First-principles data

compound	symmetry	functional	r2SCAN orbital moment on the atom with the largest magnetic moment [μB]
Sr$_{2}$MnI$_{2}$F$_{4}$	I4/mmm	r2SCAN with spin-orbit coupling in second variation	0.000